compound; symmetry; system; observed; theory; result
Ag24P36H; C2/m, #12; -; -; DFT-r2SCAN; "mass per unit volume 5.20 g cm⁻³; cohesive energy 3.17 eV atom⁻¹"
Zn2AlO2N; Cmc21, #36; -; -; DFT-r2SCAN; "mass per unit volume 5.02 g cm⁻³; cohesive energy 4.50 eV atom⁻¹"
SrSn3Se4; Pm, #6; -; -; DFT-r2SCAN; "mass per unit volume 5.49 g cm⁻³; formation energy ΔEcp relative to the most competing phases 32 meV/atom; cohesive energy 3.61 eV atom⁻¹"
La3GaO6; Cmc21; -; -; DFT-r2SCAN; "mass per unit volume 6.12 g cm⁻³; formation energy ΔEcp relative to the most competing phases -6 meV/atom; cohesive energy 6.51 eV atom⁻¹"
Ca3Al2N4; C2/c; -; Ca3Al2N4 (monoclinic, second polymorph): density 3.166 g/cm³ (single crystal, calculated from X-ray cell); DFT-r2SCAN; "mass per unit volume 3.21 g cm⁻³; formation energy ΔEcp relative to the most competing phases -10 meV/atom; cohesive energy 4.96 eV atom⁻¹"
arsenopyrite (FeAsS); -; -; density 6.269 g/cm³ (arsenopyrite, specific gravity, natural mineral); DFT-r2SCAN; "mass per unit volume 6.34 g cm⁻³; formation energy ΔEcp relative to the most competing phases 5 meV/atom; cohesive energy 3.86 eV atom⁻¹"
ZrSb2; I4/mcm, #140; -; -; DFT-r2SCAN; "mass per unit volume 7.58 g cm⁻³; formation energy ΔEcp relative to the most competing phases 32 meV/atom; cohesive energy 4.20 eV atom⁻¹; DOS(EF) 0.12 per eV per atom"
Ti2NbO6; P42/mnm, #136; -; -; DFT-r2SCAN; "mass per unit volume 4.81 g cm⁻³; formation energy ΔEcp relative to the most competing phases 11 meV/atom; cohesive energy 6.77 eV atom⁻¹; DOS(EF) 0.32 per eV per atom"
Ti3SbH; Pm-3m, #221; spin-unpolarized; -; DFT-r2SCAN; "mass per unit volume 6.23 g cm⁻³; cohesive energy 4.31 eV atom⁻¹; DOS(EF) 0.937 per eV per atom"
Fe3Rh4Ge; Im-3m, #229; -; -; DFT-r2SCAN; "mass per unit volume 10.15 g cm⁻³; formation energy ΔEcp relative to the most competing phases 34 meV/atom; cohesive energy 5.25 eV atom⁻¹; DOS(EF) 0.62 per eV per atom"
FeAlO3; R-3, #148; -; -; r²SCAN+U; "mass per unit volume 4.63 g cm⁻³; formation energy ΔEcp relative to the most competing phases 38 meV/atom"
FeGa; R-3m, #166; -; -; DFT-r2SCAN; "mass per unit volume 7.85 g cm⁻³; formation energy ΔEcp relative to the most competing phases 12 meV/atom; cohesive energy 3.86 eV atom⁻¹; DOS(EF) 0.48 per eV per atom"
SrZnO2; Pnma, #62; -; -; DFT-r2SCAN; "mass per unit volume 5.59 g cm⁻³; formation energy ΔEcp relative to the most competing phases -13 meV/atom; cohesive energy 4.56 eV atom⁻¹"
Bi7TcSb24Se48; P1, #1; -; -; r²SCAN+rVV10; "mass per unit volume 6.06 g cm⁻³; formation energy ΔEcp relative to the most competing phases 52 meV/atom; cohesive energy 3.05 eV atom⁻¹; DOS(EF) 0.00 per eV per atom"
Gd2W4O15; P21/c, #14; -; -; BEEF-vdW; "mass per unit volume 5.87 g cm⁻³; formation energy ΔEcp relative to the most competing phases -19 meV/atom"
Ge4As2Te7; R-3m; -; density 6.3 g/cm³ (trigonal, X-ray density); r²SCAN+D4; "mass per unit volume 6.27 g cm⁻³; formation energy ΔEcp relative to the most competing phases 47 meV/atom"